DFT results

C4P2F12 in P-1, (11-1) surface | r2SCAN+rVV10 | surface energy 0.11 J/m2